compound; space group; system; method; result
Fe3Ni5Pt8; Amm2; -; EAM (force field); "shear modulus (VRH average) 55.59 GPa; Hill-averaged Young's modulus 153.4 GPa"
ordered Zr0.5Ti0.5O2; I-4m2; -; MACE-MPA-0 (machine-learned potential); atomic volume 13 Å3/atom
Hf3ZrO8; C222; -; r2SCAN; m_e* 0.65 m_0
WLi4O4; I4/m; ε_[100] = -0.5%, uniaxial; PBEsol; calculated bandgap 0.0 eV